DFT results

Task: estimate the r2SCAN+rVV10 result for tetragonal ErW(CN)8·4H2O [P4/nmm].
Answer: ratio of bulk modulus to shear modulus 2.28, longitudinal sound velocity 4.90 km/s, S-wave velocity V_S 2.58 km/s, mean acoustic wave velocity 2.88 km/s, Debye temperature θ_D 358 K and minimal lattice thermal conductivity (k_min) 0.97 W/mK

Q: What does r²SCAN give for cubic V2WMo [Fm-3m] (remark: metallic, and in good metals electrons carry most of the heat)?
A: The ratio of bulk modulus to shear modulus is 3.91, the longitudinal sound velocity is 5.49 km/s, the S-wave velocity V_S is 2.40 km/s, the mean acoustic wave velocity is 2.71 km/s, the Debye temperature θ_D is 331 K and the minimal lattice thermal conductivity (k_min) is 0.97 W/mK.

Q: What does r²SCAN give for Lu4Rh7Ge6 [Im-3m] (remark: metallic, and in good metals electrons carry most of the heat)?
A: The ratio of bulk modulus to shear modulus is 1.73, the longitudinal sound velocity is 5.03 km/s, the S-wave velocity V_S is 2.87 km/s, the mean acoustic wave velocity is 3.19 km/s, the Debye temperature θ_D is 373 K and the minimal lattice thermal conductivity (k_min) is 0.92 W/mK.

Task: estimate the r2SCAN+U result for rhombohedral CaBiFe2O6 [R3].
Answer: ratio of bulk modulus to shear modulus 2.17, longitudinal sound velocity 6.01 km/s, S-wave velocity V_S 3.21 km/s, mean acoustic wave velocity 3.59 km/s, Debye temperature θ_D 467 K and minimal lattice thermal conductivity (k_min) 1.3 W/mK

Task: estimate the r²SCAN result for tetragonal Ca2ScPt3Ge4 [P-4m2] (remark: metallic, and in good metals electrons carry most of the heat).
Answer: ratio of bulk modulus to shear modulus 3.55, longitudinal sound velocity 4.11 km/s, S-wave velocity V_S 1.86 km/s, mean acoustic wave velocity 2.09 km/s, Debye temperature θ_D 231 K and minimal lattice thermal conductivity (k_min) 0.60 W/mK

Q: What does r²SCAN give for monoclinic Ga3AlN4 [Pm]?
A: The ratio of bulk modulus to shear modulus is 1.70, the longitudinal sound velocity is 8.11 km/s, the S-wave velocity V_S is 4.66 km/s, the mean acoustic wave velocity is 5.17 km/s, the Debye temperature θ_D is 690 K and the minimal lattice thermal conductivity (k_min) is 1.9 W/mK.

Q: What does r²SCAN give for orthorhombic TiNbRu [Cmcm] (remark: metallic, and in good metals electrons carry most of the heat)?
A: The ratio of bulk modulus to shear modulus is 2.03, the longitudinal sound velocity is 6.34 km/s, the S-wave velocity V_S is 3.46 km/s, the mean acoustic wave velocity is 3.86 km/s, the Debye temperature θ_D is 458 K and the minimal lattice thermal conductivity (k_min) is 1.2 W/mK.

Q: What does r²SCAN give for tetragonal Y5Al2Sb [I4/mcm] (remark: metallic, and in good metals electrons carry most of the heat)?
A: The ratio of bulk modulus to shear modulus is 2.18, the longitudinal sound velocity is 4.44 km/s, the S-wave velocity V_S is 2.37 km/s, the mean acoustic wave velocity is 2.65 km/s, the Debye temperature θ_D is 262 K and the minimal lattice thermal conductivity (k_min) is 0.56 W/mK.

Task: estimate the r²SCAN result for beta-YF3-type gadolinium fluoride.
Answer: ratio of bulk modulus to shear modulus 2.30, longitudinal sound velocity 5.30 km/s, S-wave velocity V_S 2.78 km/s, mean acoustic wave velocity 3.11 km/s, Debye temperature θ_D 398 K and minimal lattice thermal conductivity (k_min) 1.1 W/mK

Task: estimate the r2SCAN+rVV10 result for tetragonal MnFeSe2 [P-4m2].
Answer: ratio of bulk modulus to shear modulus 1.45, longitudinal sound velocity 3.03 km/s, S-wave velocity V_S 1.82 km/s, mean acoustic wave velocity 2.01 km/s, Debye temperature θ_D 214 K and minimal lattice thermal conductivity (k_min) 0.47 W/mK

Q: What does r²SCAN give for tetragonal LaPd4Al8 [I4/mmm] (remark: metallic, and in good metals electrons carry most of the heat)?
A: The ratio of bulk modulus to shear modulus is 1.69, the longitudinal sound velocity is 6.14 km/s, the S-wave velocity V_S is 3.53 km/s, the mean acoustic wave velocity is 3.92 km/s, the Debye temperature θ_D is 458 K and the minimal lattice thermal conductivity (k_min) is 1.1 W/mK.

Task: estimate the r²SCAN result for cubic NiSeS [P213].
Answer: ratio of bulk modulus to shear modulus 1.37, longitudinal sound velocity 5.46 km/s, S-wave velocity V_S 3.32 km/s, mean acoustic wave velocity 3.67 km/s, Debye temperature θ_D 426 K and minimal lattice thermal conductivity (k_min) 1.0 W/mK

Task: estimate the r2SCAN+rVV10 result for Cu2CrS4 [I-42m].
Answer: ratio of bulk modulus to shear modulus 1.59, longitudinal sound velocity 4.12 km/s, S-wave velocity V_S 2.41 km/s, mean acoustic wave velocity 2.67 km/s, Debye temperature θ_D 297 K and minimal lattice thermal conductivity (k_min) 0.69 W/mK

Task: estimate the r2SCAN+rVV10 result for CsInSb [C2/m].
Answer: ratio of bulk modulus to shear modulus 1.56, longitudinal sound velocity 2.79 km/s, S-wave velocity V_S 1.64 km/s, mean acoustic wave velocity 1.82 km/s, Debye temperature θ_D 162 K and minimal lattice thermal conductivity (k_min) 0.30 W/mK

Q: What does r2SCAN+rVV10 give for trigonal Ba3Mg2Cu2Sb4 [P-3m1]?
A: The ratio of bulk modulus to shear modulus is 1.48, the longitudinal sound velocity is 4.04 km/s, the S-wave velocity V_S is 2.41 km/s, the mean acoustic wave velocity is 2.66 km/s, the Debye temperature θ_D is 255 K and the minimal lattice thermal conductivity (k_min) is 0.51 W/mK.

Q: What does r²SCAN give for orthorhombic Sr2PtCu3 [Pmm2] (remark: metallic, and in good metals electrons carry most of the heat)?
A: The ratio of bulk modulus to shear modulus is 2.21, the longitudinal sound velocity is 3.72 km/s, the S-wave velocity V_S is 1.98 km/s, the mean acoustic wave velocity is 2.21 km/s, the Debye temperature θ_D is 234 K and the minimal lattice thermal conductivity (k_min) is 0.54 W/mK.